{"compound": "AlN", "space_group": "P63mc", "system": "wurtzite, uniaxial tension along [10-10], all other stress components relaxed", "method": "DFT (PBEsol)", "tensile stress (true) at 13.8% extension [GPa]": 36.4, "tensile stress (true) at 14.4% extension [GPa]": 36.5}
{"compound": "WSi2", "space_group": "I4/mmm", "system": "C11b lattice, tensile axis [100], 4 GPa isotropic pressure maintained, all other σ_ij relaxed, σ and ε taken from the pressurized state", "method": "RPBE", "tensile stress (true) at 1% extension [GPa]": 3.84, "tensile stress (true) at 2.5% extension [GPa]": 9.17, "tensile stress (true) at 5% extension [GPa]": 17.1, "tensile stress (true) at 7.5% extension [GPa]": 23.9, "tensile stress (true) at 10% extension [GPa]": 29.6, "tensile stress (true) at 12.5% extension [GPa]": 34.2}
{"compound": "Si", "space_group": "Fd-3m", "system": "ordered alloy with Ge on 1 of 32 Si sites, neutral Si31Ge supercell, space group I-43m, uniaxial tension along [111], all other stress components relaxed", "method": "RPBE", "tensile stress (true) at 1% extension [GPa]": 1.70, "tensile stress (true) at 2.5% extension [GPa]": 4.15, "tensile stress (true) at 5% extension [GPa]": 7.96, "tensile stress (true) at 7.5% extension [GPa]": 11.3, "tensile stress (true) at 10% extension [GPa]": 14.1, "tensile stress (true) at 12.5% extension [GPa]": 16.3}
{"compound": "Cu", "space_group": "Fm-3m", "system": "under a constant hydrostatic pressure of 8 GPa, in tension along [111], other stresses relaxed, stress and strain counted from the hydrostatic state", "method": "RPBE", "tensile stress (true) at 1% extension [GPa]": 2.24, "tensile stress (true) at 2.5% extension [GPa]": 5.40, "tensile stress (true) at 5% extension [GPa]": 10.2, "tensile stress (true) at 7.5% extension [GPa]": 14.4, "tensile stress (true) at 10% extension [GPa]": 17.8}
{"compound": "Ta", "space_group": "Im-3m", "system": "one-dimensional strain normal to (100), laterally clamped", "method": "DFT (PBEsol)", "remark": "past the first instability in r2SCAN", "tensile stress (true) at 39% extension [GPa]": 34.4, "tensile stress (true) at 42% extension [GPa]": 34.9, "tensile stress (true) at 45% extension [GPa]": 35.4, "tensile stress (true) at 48% extension [GPa]": 35.7, "tensile stress (true) at 51% extension [GPa]": 35.7, "tensile stress (true) at 54% extension [GPa]": 35.7}
{"compound": "TiN", "space_group": "Fm-3m", "system": "under uniaxial tension along [111], all other stress components relaxed", "method": "RPBE", "remark": "past the first instability in r2SCAN", "tensile stress (true) at 17.5% extension [GPa]": 60.6, "tensile stress (true) at 20% extension [GPa]": 67.2, "tensile stress (true) at 22.5% extension [GPa]": 73.1, "tensile stress (true) at 25% extension [GPa]": 78.4, "tensile stress (true) at 27.5% extension [GPa]": 83.1, "tensile stress (true) at 30% extension [GPa]": 87.1}
{"compound": "GaAs", "space_group": "F-43m", "system": "ordered alloy with Cd on 1 of 8 Ga sites, neutral Ga7CdAs8 supercell, space group F-43m, uniaxial tension along [111], all other stress components relaxed", "method": "DFT (PBEsol)", "tensile stress (true) at 1% extension [GPa]": 0.90, "tensile stress (true) at 2.5% extension [GPa]": 2.27, "tensile stress (true) at 5% extension [GPa]": 4.57, "tensile stress (true) at 7.5% extension [GPa]": 6.81, "tensile stress (true) at 10% extension [GPa]": 8.87, "tensile stress (true) at 12.5% extension [GPa]": 10.5}